Calculated properties

[transition-state theory on rev-vdW-DF2//r2SCAN+rVV10] amorphous HfO2 with 6.7 OH per nm², reaction HfCl4 → HfCl3* + Cl* at a full inhibitor layer of butyl(dimethylamino)dimethylsilane (bound by SiMe2(nBu)(NMe2) + H* → SiC6H15* + C2H7N; 2.5 per nm²), 1.19 nm² cell, gas at 10 Pa (remark: not checked against measurements; from a constrained structure, not a true saddle; one patch of a glass that a learned potential made; the top may be a constrained point on the way into the layer; the top of the way in, as none of the reaction's own was located; with estimated vibrations): Arrhenius activation energy of the surface reaction starting from the adsorbed state at 250 °C = 1.53 eV, log10 of the forward rate constant from the adsorbed state (s⁻¹) at 250 °C = -3.8, lg of the reactive collision probability at the surface at 250 °C = -16.9
[transition-state theory on rev-vdW-DF2//r2SCAN+rVV10] TiN(111), with a full layer of O in the places of the next N, and H on one O in three, reaction O-H* + CoCp(CO)2 → O-Co(CO)2* + CpH (CoCp(CO)2 = dicarbonyl(cyclopentadienyl)cobalt), 0.93 nm² cell, gas at 10 Pa (remark: this method missed its lab check on sticking probabilities; a structure isn't fully relaxed; an approximate top, which may be no true saddle; its electronic state is in doubt; the path was followed in a higher electronic state): Arrhenius activation energy of the surface reaction starting from the adsorbed state at 250 °C = 1.03 eV, log10 of the forward rate constant from the adsorbed state (s⁻¹) at 250 °C = 4.2, log10 of the back-reaction rate constant in s⁻¹ at 250 °C = 12.5, lg of the reactive collision probability at the surface at 250 °C = -8.9
[transition-state theory on ωB97M-V//r2SCAN+rVV10] methylated amorphous SiO2 with 2.8 Si-CH3/nm² and 1.4 OH/nm² (model of SiOCH), reaction OH* + PhPO3H2 → C6H6O3P* + H2O (PhPO3H2 = phenylphosphonic acid), 1.45 nm² supercell, gas pressure 10 Pa (remark: r2SCAN+rVV10 missed its lab check on sticking probabilities; a higher saddle may lie on the way; one patch of a glass that a learned potential made; the slab may have a lower form): Arrhenius activation energy of the surface reaction starting from the adsorbed state at 250 °C = 0.99 eV, log10 of the forward rate constant from the adsorbed state (s⁻¹) at 250 °C = 2.8, log10 of the back-reaction rate constant in s⁻¹ at 250 °C = 7.3, lg of the reactive collision probability at the surface at 250 °C = -3.2
[transition-state theory on rev-vdW-DF2//r2SCAN+rVV10] bare (111) face of copper, reaction Hf(OiPr)4 → C12H27HfO4* + H* (by C-H scission; Hf(OiPr)4 = tetraisopropoxohafnium) at a full inhibitor layer of acetic acid (bound by AcOH → C2H3O2* + ½ H2; 6.7 per nm²), less one molecule per cell,, 1.48 nm² supercell, gas pressure 10 Pa (remark: not checked against measurements; the inhibitors move aside, over an unknown barrier; with estimated vibrations): Arrhenius activation energy of the surface reaction starting from the adsorbed state at 250 °C = 0.80 eV, log10 of the forward rate constant from the adsorbed state (s⁻¹) at 250 °C = 4.8, log10 of the back-reaction rate constant in s⁻¹ at 250 °C = 6.8, lg of the reactive collision probability at the surface at 250 °C = -9.2
[transition-state theory on r2SCAN+rVV10] bare (0001) face of ruthenium, reaction [C5H6O2]H* + Ru(acac)2(CO)2 → [C5H6O2]Ru(acac)(CO)2* + Hacac (Ru(acac)2(CO)2 = bis(acetylacetonato)dicarbonylruthenium) at a full inhibitor layer of acetylacetone (enol) (bound by Hacac → C5H7O2* + ½ H2; 2.5 per nm²), 1.57 nm² supercell, gas pressure 10 Pa (remark: not checked against measurements; an unconfirmed saddle; with estimated vibrations): Arrhenius activation energy of the surface reaction starting from the adsorbed state at 250 °C = 2.80 eV, log10(ν / s⁻¹) of the reaction out of the adsorbed state at 250 °C = 13.1, log10 of the forward rate constant from the adsorbed state (s⁻¹) at 250 °C = -13.9, log10 of the back-reaction rate constant in s⁻¹ at 250 °C = 6.5, lg of the reactive collision probability at the surface at 250 °C = -21.8
[transition-state theory on rev-vdW-DF2//r2SCAN+rVV10] bare (110) face of tungsten, reaction [C6H6N]* + Ta(NMe2)5 → NMe2* + [C6H6N]Ta(NMe2)4* (Ta(NMe2)5 = pentakis(dimethylamido)tantalum) at a full inhibitor layer of aniline (bound by aniline → C6H6N* + ½ H2; 2.7 per nm²), less one molecule per cell,, 1.48 nm² supercell, gas pressure 10 Pa (remark: not checked against measurements; from a constrained structure, not a true saddle; with estimated vibrations): Arrhenius activation energy of the surface reaction starting from the adsorbed state at 250 °C = 1.85 eV, log10 of the forward rate constant from the adsorbed state (s⁻¹) at 250 °C = -8.3, log10 of the back-reaction rate constant in s⁻¹ at 250 °C = -3.7, lg of the reactive collision probability at the surface at 250 °C = -20.0